Calculated properties

ZrSn4S10 (space group C2/m) by EV93 → harmonic average of the effective mass of holes over crystal directions 0.811 m0
Sr2CdO3 (space group Immm) by DFT-HSE06 (remark: doubtful) → harmonic average of the effective mass of holes over crystal directions 1.113 m0
Cs2Tl3IBr4 (space group Cm) by DFT-PBEsol (remark: doubtful) → harmonic average of the effective mass of holes over crystal directions 1.002 m0
Ag2TeCl6 (space group R-3), isolated sheet, 1 layer by r2SCAN+D3(BJ) (remark: doubtful) → harmonic average of the effective mass of holes over crystal directions 2.341 m0
Fr3CsCuBr3 (space group Amm2) by DFT-HSE06 → harmonic average of the effective mass of holes over crystal directions 1.902 m0, ΔE_mix vs. Cmmm Fr4CuBr3 and Cmmm Cs4CuBr3 0.757 meV per atom
K2PdTe2 (space group Cmc21) by DFT-r2SCAN → harmonic average of the effective mass of holes over crystal directions 1.492 m0, Hill shear modulus 6.94 GPa, E_Hill 18.97 GPa, Voigt-Reuss-Hill Poisson ratio ν_VRH 0.367, longitudinal sound speed in the polycrystalline material 2.766 km s⁻¹, vt (polycrystal) 1.266 km s⁻¹
MgBePbGeP4 (space group I-4) by DFT-r2SCAN → harmonic average of the effective mass of holes over crystal directions 0.237 m0, Hill shear modulus 40.59 GPa, E_Hill 102.2 GPa, C11 109.2 GPa, C12 51.38 GPa, C13 52.68 GPa
BeCd2SeTe2 (space group I-4m2) by DFT-PBEsol → harmonic average of the effective mass of holes over crystal directions 0.211 m0, Hill shear modulus 19.90 GPa, E_Hill 52.73 GPa, C11 79.46 GPa, C12 26.12 GPa
BaCaCdSb2 (space group Cmc21) by r2SCAN+D3(BJ)-ATM → harmonic average of the effective mass of holes over crystal directions 0.244 m0
Pb6Te3SeBr4 (space group P1) by optPBE-vdW (remark: doubtful) → harmonic average of the effective mass of holes over crystal directions 0.458 m0
KRbMnF5 (space group Pmmm) by LDA+U (remark: doubtful) → harmonic average of the effective mass of holes over crystal directions 1.482 m0
Y3GaSe4S2 (space group P1) by DFT-r2SCAN (remark: doubtful) → harmonic average of the effective mass of holes over crystal directions 0.595 m0
Ga3TeSeS (space group Cm) by DFT-r2SCAN → harmonic average of the effective mass of holes over crystal directions 0.466 m0
Be2HgZnTe4 (space group P3m1) by DFT-PBEsol → harmonic average of the effective mass of holes over crystal directions 0.244 m0, Hill shear modulus 24.38 GPa, E_Hill 63.07 GPa, C11 80.83 GPa, C12 32.77 GPa
BaAgCrTe3 (space group P21/m) by HISS → harmonic average of the effective mass of holes over crystal directions 0.303 m0, largest single-site spin moment (m_max) 3.499 μB
zircon-type scandium arsenate (space group I41/amd) by LDA+U → harmonic average of the effective mass of holes over crystal directions 2.532 m0
high tridymite (silicon dioxide) by DFT-r2SCAN (remark: doubtful) → harmonic average of the effective mass of holes over crystal directions 1.471 m0
ordered In0.6Ga0.4P (space group Imm2) by TASK → harmonic average of the effective mass of holes over crystal directions 0.252 m0
La2LuScO6 (space group P3m1) by r2SCAN+rVV10 (remark: doubtful) → harmonic average of the effective mass of holes over crystal directions 2.396 m0
Ba3PbO4 (space group Amm2) by HSE06+D3 → harmonic average of the effective mass of holes over crystal directions 0.400 m0
beta-TeI (space group C2/m), sheet, 2 layers by revTPSS → harmonic average of the effective mass of holes over crystal directions 1.411 m0
ordered ZnSi0.25Ge0.75O3 (space group Cm) by DFT-r2SCAN (remark: doubtful) → harmonic average of the effective mass of holes over crystal directions 2.073 m0
Fr2NaAgS2 (space group C2/m) by DFT-PBEsol → harmonic average of the effective mass of holes over crystal directions 1.119 m0, ΔE_mix vs. Cmcm FrAgS and Cmcm FrNaS -11.89 meV per atom
Ga4Al2AsSb5 (space group C2) by DFT-PBEsol → harmonic average of the effective mass of holes over crystal directions 0.078 m0, Hill shear modulus 31.99 GPa, E_Hill 80.38 GPa, Voigt-Reuss-Hill Poisson ratio ν_VRH 0.256, empirically predicted hardness HV 4.830 GPa